Calculated properties

Formula	Symmetry	Method	Intraband plasma energy ħω_p [eV]
Sc4AsS2	Cmcm	r2SCAN, from the optical spectrum	2.25